Simulation summary

SOGGA predicts that Ti₅Se₄ (I4/m) (5 GPa) has an electronic DOS in a window of about ±0.2 eV centered on the Fermi energy of 0.655 states/eV per atom.

DFT (PBEsol) predicts that YAgCd (C2/m) (in the YAgAl lattice) has a mean NN distance of 2.749 Å and an average nearest-neighbor distance at the 10-coordinate Cd site of 3.017 Å.

DFT (PBEsol) predicts that HfSnMo₂O₁₀ (P-1) has a volume of 16.6 Å3/atom.

DFT (PBEsol) gives Mg3Zn4S5Se2 (R3m) a me* of 0.18 mₑ.

DFT (PBEsol) predicts that Sr₃NiN₂O (P4/mmm) (ε_biax = +1.5% in the (001) plane) has a maximum atom-resolved spin moment of 0.933 Bohr magnetons, a strain energy of 3.847 meV atom⁻¹ and a mean in-plane stress σ∥ (positive = tensile) of 2.371 GPa.

r2SCAN meta-GGA predicts that In3GaAs4 (I4/mmm) (-0.8% biaxial strain in the (001) plane) has an electronic DOS in a window of about ±0.2 eV centered on the Fermi energy of 0.533 states/eV per atom, a strain energy of 1.680 meV atom⁻¹ and a mean in-plane stress σ∥ (positive = tensile) of -1.448 GPa.

DFT (PBEsol) predicts that ordered Ba₀.₈Ca₀.₂O (I4/m) has a ΔEf of -2.68 eV/atom.

HSE06 hybrid DFT gives Au6In5Bi (R32) (+4.5% uniaxial strain along [1-100]) an electronic DOS in a window of about ±0.4 eV centered on the Fermi energy of 0.319 states/eV per atom and a uniaxial stress σ (positive in tension) of 2.022 GPa.

MS1 predicts that Nb₂MoAl (P4₂/mmc) has an electronic DOS in a window of about ±0.4 eV centered on the Fermi energy of 0.740 states/eV per atom and a relative energy vs. Fm-3m ordering of -34.12 meV atom⁻¹.

r2SCAN meta-GGA gives LaZr₂Ge (Cmcm) a density of 6.453 g/cm3, a mean NN distance of 3.056 Å, a unit-cell edge length a of 4.319 Å, a lattice parameter b of 21.63 Å, a lattice parameter c of 4.342 Å and an average nearest-neighbor distance at the 9-coordinate Ge site of 3.135 Å.

PBEsol0 gives CdZn₅Se₄Te₂ (P31m) (ε_biax = -1.6% in the (0001) plane) a calculated minimum direct energy gap of 2.349 eV.

PET-OMAD-S (machine-learned potential) predicts that Nb₃Mo₃PbGe (R3) has a stiffness matrix element C44 of 92.02 GPa, a Voigt-Reuss-Hill Poisson ratio ν_VRH of 0.308, a longitudinal sound speed in the polycrystalline material of 5.315 km/s, a polycrystalline shear wave velocity of 2.802 km/s and a Debye temperature ΘD from the average sound velocity of 364.5 K.

SCAN predicts that Pb₃MgS₄ (P4/mmm) (ε_biax = +1% in the (001) plane) has a reciprocal of the direction-averaged inverse hole effective mass of 0.150 mₑ, a strain energy of 2.082 meV atom⁻¹ and a mean in-plane stress σ∥ (positive = tensile) of 1.329 GPa.

DFT (PBEsol) predicts that LaCdIn₅ (P4/mmm) has a Voigt–Reuss–Hill shear modulus of 20.84 GPa, an E_VRH of 55.23 GPa, a stiffness matrix element C11 of 78.65 GPa, a stiffness matrix element C12 of 34.75 GPa, a stiffness matrix element C13 of 41.03 GPa and a stiffness matrix element C44 of 21.59 GPa.

mBEEF predicts that TiPd2O6 (P-31m) has a ΔEf of -1.44 eV/atom.

r2SCAN meta-GGA predicts that V₃W₂ (C2/m) has a volume of 14.3 Å3/atom.

r2SCAN meta-GGA predicts that Sc₃InGa₂Al₄As₁₀ (C2) has a reciprocal of the direction-averaged inverse hole effective mass of 0.634 mₑ.

r2SCAN meta-GGA gives Ge₉C (I-4) a ΔEf of 0.17 eV/atom.

DFT (PBEsol) gives CaLa₂SiO₆ (R-3) a bulk modulus of 154 GPa.

SevenNet-l3i5 (machine-learned potential) predicts that FePt₆Ag (P4/mmm) has a stiffness matrix element C44 of 76.97 GPa, a Voigt-Reuss-Hill Poisson ratio ν_VRH of 0.368, a longitudinal sound speed in the polycrystalline material of 4.062 km/s, a polycrystalline shear wave velocity of 1.858 km/s and a Debye temperature ΘD from the average sound velocity of 250.8 K.

DFT (PBEsol) gives Ca₃NbN₃ (Cmcm) a volume of 16.7 Å3/atom.

DFT (PBEsol) gives CrMoPAs₃ (Cm) a ΔEf of -0.33 eV/atom.

DFT (PBEsol) gives rutile vanadium dioxide an electronic DOS in a window of about ±0.2 eV centered on the Fermi energy of 0.507 states/eV per atom, a spin polarization ratio near the Fermi energy of 82.58 % and a maximum atom-resolved spin moment of 1.016 Bohr magnetons.

MS2 gives LaPtInO₆ (P312) (in the LaPtAlO₆ lattice) an electronic DOS in a window of about ±0.2 eV centered on the Fermi energy of 0.840 states/eV per atom.